## amorphous phase of ZrO2, reaction Zr-O + H2O → Zr-OH + H-O of one molecule with one Zr-O bond, at one 2.05 Å bond picked as typical, with the attacked Zr bonded to 7 O, and the leaving O to 3 Zr at angles of 98° and 140° to the bond, with the molecule beside it, before it reacts
r²SCAN+rVV10 results
remark: a learned potential made the glass; other bonds change too
Zr–O distance for the scissile bond (attacked to departing atom): 2.10 Å
distance from the molecule-derived O to the attacked Zr site: 2.28 Å
separation between the incoming molecule's O and the transferred H: 0.99 Å
interatomic distance between the departing O and the migrating H: 2.27 Å

## amorphous phase of Zr2Al2O7, reaction Zr-O + HF → Zr-F + H-O of one molecule with one Zr-O bond, at one 2.03 Å bond picked for a low transition state, with the attacked Zr bonded to 7 O, and the leaving O to 1 Al and 2 Zr at angles of 104° and 129° to the bond, in the product
r²SCAN+rVV10 results
remark: a learned potential made the glass; other bonds change too; the molecule falls apart with no barrier; the attacked bond doesn't fully break
Zr–O distance for the scissile bond (attacked to departing atom): 2.22 Å
distance from the molecule-derived F to the attacked Zr site: 2.62 Å
separation between the incoming molecule's F and the transferred H: 2.03 Å
interatomic distance between the departing O and the migrating H: 1.01 Å